Computed values

Task: estimate the DFT (r2SCAN) result for tetragonal Sc$_{2}$CoSn$_{2}$ [I4$_{1}$/amd].
Answer: Im ε$_{inter}$ at ħω = 3 eV 15 and Im ε$_{inter}$ at ħω = 5 eV 10

Q: What does DFT (r2SCAN) give for MnFeAl2 [Cmmm]?
A: The Im ε$_{inter}$ at ħω = 3 eV is 15 and the Im ε$_{inter}$ at ħω = 5 eV is 12.

Q: What does DFT (r2SCAN) give for rhombohedral Ba$_{2}$IrCuGa$_{6}$ [R-3m]?
A: The Im ε$_{inter}$ at ħω = 0.5 eV is 70, the Im ε$_{inter}$ at ħω = 0.75 eV is 47, the Im ε$_{inter}$ at ħω = 1 eV is 26, the Im ε$_{inter}$ at ħω = 1.25 eV is 27, the Im ε$_{inter}$ at ħω = 1.5 eV is 21 and the Im ε$_{inter}$ at ħω = 2 eV is 22.

Task: estimate the DFT (r2SCAN) result for Sc6Rh5Ir [Cmmm].
Answer: Im ε$_{inter}$ at ħω = 0.5 eV 99, Im ε$_{inter}$ at ħω = 0.75 eV 65, Im ε$_{inter}$ at ħω = 1 eV 44, Im ε$_{inter}$ at ħω = 1.25 eV 25, Im ε$_{inter}$ at ħω = 1.5 eV 18 and Im ε$_{inter}$ at ħω = 2 eV 9.8

Q: What does DFT (r2SCAN) give for hexagonal TiMnB [P-62m]?
A: The Im ε$_{inter}$ at ħω = 0.5 eV is 34, the Im ε$_{inter}$ at ħω = 0.75 eV is 35, the Im ε$_{inter}$ at ħω = 1 eV is 30, the Im ε$_{inter}$ at ħω = 1.25 eV is 31, the Im ε$_{inter}$ at ħω = 1.5 eV is 31 and the Im ε$_{inter}$ at ħω = 2 eV is 23.

Q: What does DFT (r2SCAN) give for tetragonal TaRuPt$_{2}$ [P4/mmm]?
A: The Im ε$_{inter}$ at ħω = 3 eV is 28 and the Im ε$_{inter}$ at ħω = 5 eV is 12.

Task: estimate the DFT (r2SCAN) result for orthorhombic PrNiC$_{2}$ [Amm2].
Answer: Im ε$_{inter}$ at ħω = 0.5 eV 1.9, Im ε$_{inter}$ at ħω = 0.75 eV 2.9, Im ε$_{inter}$ at ħω = 1 eV 5.2, Im ε$_{inter}$ at ħω = 1.25 eV 8.4, Im ε$_{inter}$ at ħω = 1.5 eV 16 and Im ε$_{inter}$ at ħω = 2 eV 12

Q: What does DFT (r2SCAN) give for monoclinic Pd$_{2}$Pt$_{5}$Cu$_{2}$ [C2/m]?
A: The Im ε$_{inter}$ at ħω = 0.5 eV is 182, the Im ε$_{inter}$ at ħω = 0.75 eV is 101, the Im ε$_{inter}$ at ħω = 1 eV is 63, the Im ε$_{inter}$ at ħω = 1.25 eV is 42, the Im ε$_{inter}$ at ħω = 1.5 eV is 33 and the Im ε$_{inter}$ at ħω = 2 eV is 21.

Task: estimate the DFT (r2SCAN) result for La4GaCBi [Cmcm].
Answer: Im ε$_{inter}$ at ħω = 3 eV 11 and Im ε$_{inter}$ at ħω = 5 eV 7.4

Task: estimate the DFT (r2SCAN) result for hexagonal Ti$_{6}$VTe$_{2}$ [P-62m].
Answer: Im ε$_{inter}$ at ħω = 0.5 eV 75, Im ε$_{inter}$ at ħω = 0.75 eV 58, Im ε$_{inter}$ at ħω = 1 eV 37, Im ε$_{inter}$ at ħω = 1.25 eV 34, Im ε$_{inter}$ at ħω = 1.5 eV 29 and Im ε$_{inter}$ at ħω = 2 eV 22

Q: What does DFT (r2SCAN) give for Sc4Pd2AgZn [R-3m]?
A: The Im ε$_{inter}$ at ħω = 3 eV is 7.7 and the Im ε$_{inter}$ at ħω = 5 eV is 9.1.

Q: What does DFT (r2SCAN) give for monoclinic Zr$_{4}$InAl [C2/m]?
A: The Im ε$_{inter}$ at ħω = 0.5 eV is 57, the Im ε$_{inter}$ at ħω = 0.75 eV is 42, the Im ε$_{inter}$ at ħω = 1 eV is 40, the Im ε$_{inter}$ at ħω = 1.25 eV is 31, the Im ε$_{inter}$ at ħω = 1.5 eV is 27 and the Im ε$_{inter}$ at ħω = 2 eV is 20.

Task: estimate the DFT (r2SCAN) result for orthorhombic AcRh$_{2}$Al$_{5}$ [Immm].
Answer: Im ε$_{inter}$ at ħω = 3 eV 11 and Im ε$_{inter}$ at ħω = 5 eV 8.1

Task: estimate the DFT (r2SCAN) result for hexagonal TbMn$_{6}$Sn$_{6}$ [P6/mmm].
Answer: Im ε$_{inter}$ at ħω = 0.5 eV 78, Im ε$_{inter}$ at ħω = 0.75 eV 50, Im ε$_{inter}$ at ħω = 1 eV 46, Im ε$_{inter}$ at ħω = 1.25 eV 30, Im ε$_{inter}$ at ħω = 1.5 eV 26 and Im ε$_{inter}$ at ħω = 2 eV 19

Task: estimate the DFT (r2SCAN) result for tetragonal Ba$_{2}$Cu$_{6}$P$_{5}$ [I4/mmm].
Answer: Im ε$_{inter}$ at ħω = 0.5 eV 46, Im ε$_{inter}$ at ħω = 0.75 eV 23, Im ε$_{inter}$ at ħω = 1 eV 16, Im ε$_{inter}$ at ħω = 1.25 eV 13, Im ε$_{inter}$ at ħω = 1.5 eV 6.8 and Im ε$_{inter}$ at ħω = 2 eV 5.6

Task: estimate the DFT (r2SCAN) result for HfIrO₆Sr₂ [Fm3̄m, #225].
Answer: Im ε$_{inter}$ at ħω = 0.5 eV 1.2, Im ε$_{inter}$ at ħω = 0.75 eV 0.27, Im ε$_{inter}$ at ħω = 1 eV 0.09, Im ε$_{inter}$ at ħω = 1.25 eV 0.03, Im ε$_{inter}$ at ħω = 1.5 eV 0.00 and Im ε$_{inter}$ at ħω = 2 eV 0.00

Task: estimate the r²SCAN+rVV10 result for monoclinic Y$_{6}$SiTe$_{5}$ [C2/m].
Answer: Im ε$_{inter}$ at ħω = 0.5 eV 34, Im ε$_{inter}$ at ħω = 0.75 eV 20, Im ε$_{inter}$ at ħω = 1 eV 15, Im ε$_{inter}$ at ħω = 1.25 eV 6.5, Im ε$_{inter}$ at ħω = 1.5 eV 4.0 and Im ε$_{inter}$ at ħω = 2 eV 4.6

Q: What does DFT (r2SCAN) give for orthorhombic Cu$_{5}$Zn [Amm2]?
A: The Im ε$_{inter}$ at ħω = 3 eV is 6.5 and the Im ε$_{inter}$ at ħω = 5 eV is 6.7.

Task: estimate the r²SCAN+rVV10 result for cubic Rb$_{2}$SbBr$_{6}$ [Fm-3m].
Answer: Im ε$_{inter}$ at ħω = 0.5 eV 0.00, Im ε$_{inter}$ at ħω = 0.75 eV 0.00, Im ε$_{inter}$ at ħω = 1 eV 0.00, Im ε$_{inter}$ at ħω = 1.25 eV 0.00, Im ε$_{inter}$ at ħω = 1.5 eV 0.12 and Im ε$_{inter}$ at ħω = 2 eV 0.96

Q: What does DFT (r2SCAN) give for orthorhombic Pd$_{2}$As [Amm2]?
A: The Im ε$_{inter}$ at ħω = 3 eV is 14 and the Im ε$_{inter}$ at ħω = 5 eV is 7.7.

Q: What does DFT (r2SCAN) give for tetragonal W$_{4}$Ir$_{5}$Ga [P4/mmm]?
A: The Im ε$_{inter}$ at ħω = 0.5 eV is 31, the Im ε$_{inter}$ at ħω = 0.75 eV is 29, the Im ε$_{inter}$ at ħω = 1 eV is 28, the Im ε$_{inter}$ at ħω = 1.25 eV is 27, the Im ε$_{inter}$ at ħω = 1.5 eV is 29 and the Im ε$_{inter}$ at ħω = 2 eV is 29.

Q: What does DFT (r2SCAN) give for La2YAu3 [Cmmm]?
A: The Im ε$_{inter}$ at ħω = 0.5 eV is 76, the Im ε$_{inter}$ at ħω = 0.75 eV is 43, the Im ε$_{inter}$ at ħω = 1 eV is 33, the Im ε$_{inter}$ at ħω = 1.25 eV is 20, the Im ε$_{inter}$ at ħω = 1.5 eV is 14 and the Im ε$_{inter}$ at ħω = 2 eV is 14.

Q: What does DFT (r2SCAN) give for hexagonal LaCo$_{2}$ [P6/mmm]?
A: The Im ε$_{inter}$ at ħω = 0.5 eV is 38, the Im ε$_{inter}$ at ħω = 0.75 eV is 31, the Im ε$_{inter}$ at ħω = 1 eV is 21, the Im ε$_{inter}$ at ħω = 1.25 eV is 31, the Im ε$_{inter}$ at ħω = 1.5 eV is 28 and the Im ε$_{inter}$ at ħω = 2 eV is 36.

Q: What does DFT (r2SCAN) give for monoclinic Y$_{2}$MgZr$_{3}$N$_{6}$ [C2/m]?
A: The Im ε$_{inter}$ at ħω = 0.5 eV is 5.0, the Im ε$_{inter}$ at ħω = 0.75 eV is 13, the Im ε$_{inter}$ at ħω = 1 eV is 4.6, the Im ε$_{inter}$ at ħω = 1.25 eV is 2.0, the Im ε$_{inter}$ at ħω = 1.5 eV is 1.1 and the Im ε$_{inter}$ at ħω = 2 eV is 0.57.